DFT results

MACE-MPA-0 (machine-learned potential) run on SnGeO4 in Cmmm, (010) surface, 9.8 Å film finished: surface energy = 1.09 J/m²
DFT (PBEsol) run on NbMo2 in P-3m1, Sn substituting for Nb, under +2.4% of biaxial strain in the (0001) plane ({111} on the underlying cubic axes), 16.7% Sn finished: lattice constant a = 4.575 Å, lattice constant c = 2.719 Å, mean distance from the doped site to its 8 nearest neighbours = 2.835 Å, change in volume per atom = 0.753 %